Simulation summary

Crystal	Method	Remark	low-frequency dielectric constant
melt-quenched amorphous Zr0.57Si0.43O1.172N0.552	r2SCAN meta-GGA	a learned potential made the glass	17.2
amorphous Sn58Zn28Ga14 oxide	r2SCAN meta-GGA	a learned potential made the glass	13.1
melt-quenched amorphous Hf0.57Al0.43O1.276N0.339	r2SCAN meta-GGA	a learned potential made the glass	17.4
melt-quenched amorphous La0.75Zr0.19Al0.06O0.7N0.597	r2SCAN meta-GGA	a learned potential made the glass	27.6
melt-quenched amorphous 58.5HfO2-39TiO2-2.6Ta2O5 (mol%)	r2SCAN meta-GGA	a learned potential made the glass	23.9
melt-quenched amorphous 83.5Ga2O3-16.5ZnO (mol%)	r2SCAN meta-GGA	a learned potential made the glass	11.5
melt-quenched amorphous 33.3Ta2O5-53.3HfO2-13.3ZrO2 (mol%)	r2SCAN meta-GGA	a learned potential made the glass	19.0
melt-quenched amorphous As29Ge22Se49	r2SCAN meta-GGA	a learned potential made the glass	11.2
melt-quenched amorphous As37In15Se48	r2SCAN meta-GGA	a learned potential made the glass	15.5
melt-quenched amorphous Ge49S36Se15	r2SCAN meta-GGA	a learned potential made the glass	18.1
melt-quenched amorphous 67.5SiO2-22.5B2O3-9.9La2O3 (mol%)	r2SCAN meta-GGA	a learned potential made the glass	6.31
amorphous Zn80Sn20 oxide	r2SCAN meta-GGA	a learned potential made the glass	13.8
amorphous As40Te42Se18	r2SCAN meta-GGA	a learned potential made the glass	17.8
melt-quenched amorphous 61.4HfO2-20.5Al2O3-18.1SiO2 (mol%)	r2SCAN meta-GGA	a learned potential made the glass	12.5
melt-quenched amorphous 45.8In2O3-20.8Ga2O3-33.3SiO2 (mol%)	r2SCAN meta-GGA	a learned potential made the glass	12.3
amorphous Ge33Si33Te34	r2SCAN meta-GGA	a learned potential made the glass	17.3
amorphous Zr84Al9Ta7 oxide	r2SCAN meta-GGA	a learned potential made the glass	21.4
melt-quenched amorphous 9.9Nb2O5-6.4Al2O3-83.7TeO2 (mol%)	r2SCAN meta-GGA	a learned potential made the glass	20.0
amorphous Zn68Ga23W9 oxide	r2SCAN meta-GGA	a learned potential made the glass	13.5
melt-quenched amorphous Si31Se37Te32	r2SCAN meta-GGA	a learned potential made the glass	7.53
melt-quenched amorphous 38.5Ta2O5-46.2BaO-15.4Al2O3 (mol%)	r2SCAN meta-GGA	a learned potential made the glass	14.4
melt-quenched amorphous 78.6Al2O3-21.4SrO (mol%)	r2SCAN meta-GGA	a learned potential made the glass	9.26
melt-quenched amorphous 61.5Al2O3-22La2O3-16.5TiO2 (mol%)	r2SCAN meta-GGA	a learned potential made the glass	13.1
melt-quenched amorphous Ge11Se89	r2SCAN meta-GGA	a learned potential made the glass	7.35
amorphous Hf51Al49 oxynitride with 34% N	r2SCAN meta-GGA	a learned potential made the glass	16.5
amorphous Zr60W40 oxide	r2SCAN meta-GGA	a learned potential made the glass	17.4
melt-quenched amorphous 68.4ZnO-23.7Ga2O3-7.9In2O3 (mol%)	r2SCAN meta-GGA	a learned potential made the glass	13.2
melt-quenched amorphous 37.7SnO2-18.2In2O3-32.5ZnO-11.7Ga2O3 (mol%)	r2SCAN meta-GGA	a learned potential made the glass	14.0
amorphous Ge53La26Ti21 oxide	r2SCAN meta-GGA	a learned potential made the glass	14.8
amorphous Si72Al28 oxynitride with 23% N	r2SCAN meta-GGA	a learned potential made the glass	6.00
amorphous Hf49La27Zr24 oxide	r2SCAN meta-GGA	a learned potential made the glass	22.0
amorphous In82Sn10W8 oxide	r2SCAN meta-GGA	a learned potential made the glass	16.8